Computed values

According to PBE+D3, Li3Cd (space group Fm-3m) has an average DOS within approximately ±0.2 eV of the Fermi level of 0.431 states/eV per atom and a Fermi velocity averaged over the Fermi surface of 8.094 10⁵ m/s.
According to PBEsol, the (010) surface of B33 HfNi (space group Cmcm) (4.9 Å film) has an average DOS within approximately ±0.2 eV of the Fermi level of 0.903 states/eV per atom.
According to PBE, CoIrRu$_2$ (space group I4/mmm) has an average DOS within approximately ±0.2 eV of the Fermi level of 1.263 states/eV per atom and a Fermi velocity averaged over the Fermi surface of 4.094 10⁵ m/s.
At the PBEsol level, a (001)-oriented surface of Si$_4$TiZr (space group C2/m) (7.2 Å slab) shows an average DOS within approximately ±0.2 eV of the Fermi level of 0.401 states/eV per atom.
According to r²SCAN+rVV10, a (0001)-oriented surface of In (space group P6$_3$/mmc) (13.8 Å slab) has an average DOS within approximately ±0.2 eV of the Fermi level of 0.504 states/eV per atom.
At the RPBE level, a (110)-oriented surface of AgSrZn$_2$ (space group P4/mmm) (4.9 Å slab) shows an average DOS within approximately ±0.2 eV of the Fermi level of 0.572 states/eV per atom.
At the PBE level, HfSi$_6$Ta$_2$ (space group C222) shows an average DOS within approximately ±0.2 eV of the Fermi level of 0.212 states/eV per atom.
At the PBEsol level, InLa$_2$Ni$_2$ (space group P4/mbm) shows an average DOS within approximately ±0.2 eV of the Fermi level of 0.657 states/eV per atom.